Calculated properties

Calculations on K2TaBiO6 (Fm-3m) with PBEsol (remark: doubtful) yield a hole mass (harmonic mean over directions) of 1.394 m_e.
Calculations on LaBiSc2O6 (Imm2) with PBEsol yield a hole mass (harmonic mean over directions) of 2.524 m_e.
With MS0, we obtain for ordered Rb0.5Li0.5IO3 (Pm) a hole mass (harmonic mean over directions) of 1.045 m_e.
With PBEsol, we obtain for LaAgMo2O8 (I-4) (remark: doubtful) a hole mass (harmonic mean over directions) of 5.047 m_e.
With r²SCAN, we obtain for BaO4IBr (Aea2) a hole mass (harmonic mean over directions) of 1.529 m_e and a highest zone-centre vibration of the computed cell of 739.5 cm⁻¹.
Calculations on ordered Mg0.25Cd0.75S0.5Te0.5 (P3m1) with r²SCAN yield a hole mass (harmonic mean over directions) of 0.342 m_e.
With r²SCAN, we obtain for TiSiC2 (P6_3mc) a hole mass (harmonic mean over directions) of 0.714 m_e.
Calculations on TlHI2 (I4/mcm) with r²SCAN yield a hole mass (harmonic mean over directions) of 0.525 m_e and a highest zone-centre vibration of the computed cell of 699.1 cm⁻¹.
With mBJ, we obtain for K2BaMgP2 (P-4m2) a hole mass (harmonic mean over directions) of 4.787 m_e.
Calculations on K2Tl3InI6 (C2) with r²SCAN (remark: doubtful) yield a hole mass (harmonic mean over directions) of 0.773 m_e.
Calculations on CsLuInF7 (Amm2) with TPSS (remark: doubtful) yield a hole mass (harmonic mean over directions) of 5.239 m_e.
Calculations on ordered Mg0.25Cd0.25Zn0.5Te (I-4) with TASK yield a hole mass (harmonic mean over directions) of 0.329 m_e.
With PBEsol, we obtain for BaSrCaF6 (Imm2) (remark: doubtful) a hole mass (harmonic mean over directions) of 3.727 m_e.
Calculations on Zn6SeTe5 (Pmm2) with r²SCAN yield a hole mass (harmonic mean over directions) of 0.256 m_e.
Calculations on Mg4PbSiO8 (P3m1) with PBEsol yield a hole mass (harmonic mean over directions) of 3.783 m_e.
With r²SCAN, we obtain for ordered Mg0.75Hg0.25S (P-43m) a hole mass (harmonic mean over directions) of 0.584 m_e, a shear modulus (Hill average) of 19.54 GPa, a Young's modulus (Hill average) of 52.91 GPa, an elastic constant C11 of 74.55 GPa and an elastic constant C12 of 52.99 GPa.
Calculations on K2Li2SSe (P4mm) with MGGAC (remark: doubtful) yield a hole mass (harmonic mean over directions) of 1.177 m_e.
With PBEsol, we obtain for BaMgS2 (Cmcm) a hole mass (harmonic mean over directions) of 0.671 m_e.
Calculations on LuLi5F8 (I-4m2) with r²SCAN (remark: doubtful: two programs disagree under PBEsol) yield a hole mass (harmonic mean over directions) of 8.858 m_e.
Calculations on CsTlCuAgBr3Cl (P1) with LDA yield a hole mass (harmonic mean over directions) of 1.610 m_e.
With PBEsol, we obtain for CsPbBiBr6 (P312) (remark: doubtful) a hole mass (harmonic mean over directions) of 8.543 m_e.
With rev-vdW-DF2, we obtain for In3GaSe2S2 (R3m) a hole mass (harmonic mean over directions) of 0.185 m_e.
Calculations on CsH2PO3S (Cm) with MS0 (remark: doubtful) yield a hole mass (harmonic mean over directions) of 4.986 m_e.
Calculations on ordered Mg0.25Cd0.75Se0.25Te0.75 (Pmm2) with r²SCAN yield a hole mass (harmonic mean over directions) of 0.296 m_e.
With PBEsol, we obtain for GdSH (P6_3/mmc) a hole mass (harmonic mean over directions) of 0.148 m_e, a shear modulus (Hill average) of 71.51 GPa, a Young's modulus (Hill average) of 171.7 GPa, an elastic constant C11 of 199.5 GPa, an elastic constant C12 of 52.00 GPa and an elastic constant C13 of 47.50 GPa.
With PBEsol, we obtain for TlPN2 (Fd-3m) (remark: doubtful) a hole mass (harmonic mean over directions) of 0.723 m_e.
Calculations on K2ThSb2 (P-3m1) with r²SCAN yield a hole mass (harmonic mean over directions) of 0.487 m_e.
With r²SCAN, we obtain for AuIn5S4Se4 (P-42m) (remark: doubtful) a hole mass (harmonic mean over directions) of 0.927 m_e.
With OFR2, we obtain for Ba2MgCrO6 (Fm-3m) (remark: doubtful) a hole mass (harmonic mean over directions) of 2.174 m_e.
Calculations on ordered SrAl1.5Ga2.5S7 (P1) with r2SCAN+rVV10 (remark: doubtful) yield a hole mass (harmonic mean over directions) of 1.145 m_e.
Calculations on Zn3Ga2O6 (R3m) with r2SCAN+rVV10 yield a hole mass (harmonic mean over directions) of 1.114 m_e.
Calculations on Ba3AsBr3 (Pm-3m) with optB88-vdW yield a hole mass (harmonic mean over directions) of 0.321 m_e, a shear modulus (Hill average) of 15.68 GPa, a Young's modulus (Hill average) of 40.56 GPa, an elastic constant C11 of 82.24 GPa and an elastic constant C12 of 7.92 GPa.